Calculated properties

1. MnP-type IrSi (space group Pnma), (100) surface, 11.1 Å film: r²SCAN (remark: doubtful: it includes the strain energy of another functional's geometry) E_surf 2.73 J/m2
2. chalcopyrite CdSiAs2, (1 1 0) face, film thickness 8.5 Å: r²SCAN (remark: doubtful: it includes the strain energy of another functional's geometry) E_surf 0.63 J/m2
3. FeB-type TiSi, (1 0 0) face, film thickness 13.1 Å: GGA-PBE E_surf 2.31 J/m2
4. H1 Li4 N1 (space group I41/a, #88), (0 0 1) face, film thickness 4.9 Å: LDA E_surf 0.97 J/m2
5. monoclinic NaOH (space group P21/m), (010) surface, 6.8 Å film: SCAN (remark: doubtful: it includes the strain energy of another functional's geometry) E_surf 0.53 J/m2
6. Ta2NbSi6 (tantalum niobium silicide) (space group C222, #21), (0 0 1) face, film thickness 19.8 Å: r2SCAN+rVV10 (remark: doubtful: it includes the strain energy of another functional's geometry) E_surf 2.83 J/m2
7. antifluorite Rb2S, (1 1 1) face, film thickness 18.1 Å: r2SCAN+D3(BJ) (remark: doubtful: it includes the strain energy of another functional's geometry) E_surf 0.24 J/m2
8. CoCu3 (space group Cmcm), (001) surface, 3.5 Å film: GGA-PBEsol E_surf 2.10 J/m2
9. MgCdSe2 (space group R3m), (11-20) surface, 8.5 Å film: GGA-PBEsol E_surf 0.41 J/m2
10. NaCl-type LuN, (0 0 1) face, film thickness 14.3 Å: PET-MAD-S 1.6 (machine-learned potential) E_surf 1.53 J/m2
11. orthorhombic ZnGeN2, (1 0 0) face, film thickness 5.4 Å: GGA-PBEsol E_surf 1.63 J/m2
12. AgCuBr2 (silver copper bromide) (space group P3m1, #156), (11-20) face, film thickness 8.3 Å: GGA-PBE E_surf 0.01 J/m2
13. As4 C1 Zr4 (space group I4/mmm, #139), (1 0 0) face, film thickness 9.3 Å: GGA-PBEsol E_surf 0.67 J/m2
14. C1 Ge2 Si3 (space group I-4m2, #119), (1 0 0) face, film thickness 7.2 Å: GGA-PBE (remark: doubtful: it includes the strain energy of another functional's geometry) E_surf 0.82 J/m2
15. NaSn2As2 (sodium tin arsenide) (space group R-3m, #166), (11-20) face, film thickness 4.1 Å: r2SCAN+SOC (remark: doubtful: it includes the strain energy of another functional's geometry) E_surf 0.55 J/m2
16. BiTaO4 (bismuth tantalum oxide) (space group I41/amd, #141), (1 1 0) face, film thickness 10.5 Å: SevenNet-0 (machine-learned potential) E_surf 0.57 J/m2
17. In4GaP5 (indium gallium phosphide) (space group R3m, #160), (11-20) face, film thickness 4.1 Å: r2SCAN+D3(BJ)-ATM E_surf 0.68 J/m2
18. ZrTi2N3 (zirconium titanium nitride) (space group I4/mmm, #139), (1 1 0) face, film thickness 6.5 Å: MACE-MPA-0 (machine-learned potential) E_surf 1.35 J/m2
19. wurtzite MgO, (10-10) face, film thickness 11.5 Å: GGA-PBE E_surf 1.30 J/m2 [experimental value: MgO (Fm-3m): mean surface energy 1 J/m² (298 K)]
20. HfNb2TiC4 (hafnium niobium titanium carbide) (space group C2/m, #12), (0 1 0) face, film thickness 7.9 Å: GGA-PBEsol E_surf 3.59 J/m2
21. PtCu2 intermetallic (space group Immm, #71), (1 1 0) face, film thickness 10.9 Å: r²SCAN (remark: doubtful: it includes the strain energy of another functional's geometry) E_surf 1.54 J/m2
22. vacancy-ordered double perovskite Rb2WCl6 (space group Fm-3m), (111) surface, 22.7 Å film: GGA-PBE (remark: doubtful: it includes the strain energy of another functional's geometry) E_surf 0.10 J/m2
23. orthorhombic tridymite (SiO2) (space group C2221, #20), (1 1 0) face, film thickness 4.3 Å: WC E_surf 0.72 J/m2 [experimental value: SiO2 (amorphous): mean surface energy 0.27 J/m² (surface enthalpy)]
24. CoRh (space group P4/mmm), (110) surface, 3.8 Å film: LDA (remark: doubtful: it includes the strain energy of another functional's geometry) E_surf 3.18 J/m2